crystal & space group & case & method & remark & result & observed \\
\hline
PtS2Sc6 & P-62m, hexagonal & - & r2SCAN meta-GGA & - & heat of formation -1.13 eV atom⁻¹ & - \\
Ag2Cu2InSc2Sn & P-4m2, tetragonal & - & r2SCAN meta-GGA & - & B0 102 GPa & - \\
trimanganese silicide & Pm-3n, cubic & - & HISS & - & electronic density of states near the Fermi level (within about 0.2 eV) 0.326 states/eV per atom; spin polarisation near the Fermi level 30.42 %; largest local spin magnetic moment μ_spin 4.208 μ_B & Mn3Si (Heusler type, Fm-3m): ordered moment = 2 μB (for Mn, Mn I site, approximate) \\
SbSO & I4/mmm & - & MS0 & - & heat of formation -0.70 eV atom⁻¹ & - \\
C7H8O2Te & P-1, triclinic & -0.75% strain applied along the [010] axis & r²SCAN+D3(BJ) & - & calculated smallest valence-to-conduction band gap at the same k-point 2.204 eV & - \\
Sn3Ge12Pb & P3m1 & +1% uniaxial strain along [11-20] & r2SCAN meta-GGA & - & cell volume per atom 26.3 A^3/atom & - \\
C8H12O4 & P-1, triclinic & at 8 GPa & optB88-vdW & - & calculated E_gap 3.02 eV & - \\
aluminum telluride & I41md, tetragonal & +2.4% strain applied along the [110] axis & GGA-PBEsol & - & calculated smallest valence-to-conduction band gap at the same k-point 1.659 eV & unstrained Al2Te3 (wurtzite, P63mc): optical gap = 2.2 eV (300 K) \\
O6Se2Zr & P-3m1, trigonal & - & DFT-LDA & doubtful: it includes the strain energy of another functional's geometry & heat of formation -1.90 eV atom⁻¹ & O6Se2Zr (phase not stated): formation enthalpy = -1609.5 kJ/mol (298.15 K, HF solution calorimetry) \\
Ag3Pd12Sn & P4/mmm, tetragonal & - & GGA-PBEsol & - & density 11.77 g cm⁻³; nearest-neighbor distance averaged over all atoms 2.768 Å; lattice parameter a 3.948 Å; c-axis length 15.57 Å; average distance from the Pd site to its 12 nearest neighbors 2.778 Å & - \\
Ag6InV & P4/mmm, tetragonal & - & r2SCAN meta-GGA & not the ground state & density 9.504 g cm⁻³; nearest-neighbor distance averaged over all atoms 2.896 Å; lattice parameter a 4.189 Å; c-axis length 8.093 Å; average distance from the Ag site to its 12 nearest neighbors 2.929 Å & - \\
CCl2N2Yb2 & C2/m, monoclinic & - & HSE06 hybrid DFT & 4f levels left out & calculated E_gap 6.16 eV & - \\
CoCu & Amm2 & - & GGA-PBEsol & - & cell volume per atom 10.9 A^3/atom & - \\
AcAs2Li3 & P-3m1, trigonal & - & HSE06 hybrid DFT & - & B0 51 GPa & - \\
V2Ru3 & I4/mmm & - & r2SCAN meta-GGA & - & lattice parameter a 2.987 Å; c-axis length 15.27 Å; density 9.874 g cm⁻³; nearest-neighbor distance averaged over all atoms 2.502 Å & - \\
PdTa4 & I4/m, tetragonal & - & MACE-MPA-0 (machine-learned potential) & - & VRH shear modulus G 51.12 GPa; Hill Young's modulus EH 142.2 GPa; C11 284.3 GPa; C12 184.3 GPa; C13 196.0 GPa; C33 247.1 GPa & - \\
La2PdNiPb2 & P-6m2 & - & HSE06 hybrid DFT & - & electronic density of states near the Fermi level (within about 0.2 eV) 0.594 states/eV per atom; VRH shear modulus G 28.84 GPa; Hill Young's modulus EH 76.06 GPa; C11 131.1 GPa; C12 85.56 GPa; C13 48.04 GPa & - \\
CoMo2Ru7 & P3m1, trigonal & - & PBEsol+DMFT & - & maximum dynamically screened moment of a d shell in the paramagnetic state 0.439 μ_B; max. instantaneous d moment 1.771 μ_B; mass enhancement factor 1.305 & - \\
BCeIr3 & Pm-3m, cubic & - & GGA-PBEsol & - & total magnetic moment per atom 0.03 μ_B/atom & - \\
AuBaFSe & P4/nmm, tetragonal & - & GGA-PBEsol & - & cell volume per atom 21.2 A^3/atom & - \\
P2Sn & Pa-3, cubic & - & TM & - & electronic density of states near the Fermi level (within about 0.4 eV) 0.179 states/eV per atom & - \\
B2 RuV & Pm-3m, cubic & at 4 GPa & GGA-PBEsol & - & calculated E_gap 0.00 eV & RuV (CsCl type, Pm-3m) at ambient pressure: band gap = 0 eV (a metal, no gap) \\
O8Zn2Zr3 & C2/m, monoclinic & - & r2SCAN meta-GGA & - & density 5.306 g cm⁻³; nearest-neighbor distance averaged over all atoms 2.043 Å; lattice parameter a 9.751 Å; lattice parameter b 6.281 Å; c-axis length 5.513 Å; lattice parameter β (conventional cell) 99.28 ° & - \\
AgIn6NiPd4 & I4/mmm, tetragonal & - & GGA-PBEsol & - & B0 124 GPa & - \\